HSE06 gives Nb2CSb MAX phase [P63/mmc] an electronic density of states near the Fermi level (within about 0.2 eV) of 0.414 states/eV per atom.

HSE06 predicts that Al2TiO5 [Pnnm] (+3% biaxial strain in the (010) plane, other dimensions held) has a calculated energy gap of 5.54 eV.

HSE06 predicts that CdCu2SiSe4 [I-42m, no. 121] has a threshold energy for strong absorption (10 per micrometer) of 2.700 eV, a power reflection coefficient at 589 nm of 24.94 %, a real refractive index (589 nm) of 2.978, an extinction coefficient at 589 nm of 0.217, a real refractive index (193 nm) of 2.345 and an extinction coefficient at 193 nm of 1.784.

r²SCAN gives the Ca-Au-Cu compound Ca2Au2Cu3 [C2/m, no. 12] (+2.4% uniaxial strain along [001], other dimensions held) an average nearest-neighbor distance of 2.694 Å, a shortest bond length from Cu to its first coordination sphere of 2.532 Å and a longest Cu bond length in the first coordination shell of 3.192 Å.

HSE06 gives ScNbN2 (scandium niobium nitride) [P-6m2, no. 187] a calculated energy gap of 0.00 eV.

SevenNet-l3i5 (machine-learned potential) gives TiVGe (titanium vanadium germanide) [I4/mmm, no. 139] a volume of 15.1 Å^3/atom.

PBEsol predicts that In4PAsSb2 [Aem2, no. 39] (at 0.5 GPa) has a volume of 30.2 Å^3/atom.

r²SCAN predicts that YNi3B2 (yttrium nickel boride) [P6/mmm, no. 191] has an electronic density of states near the Fermi level (within about 0.2 eV) of 0.572 states/eV per atom, a VRH shear modulus G of 96.23 GPa, a VRH-averaged elastic modulus E of 248.8 GPa, a second-order elastic constant C11 of 309.2 GPa, a second-order elastic constant C12 of 132.0 GPa and a second-order elastic constant C13 of 154.8 GPa.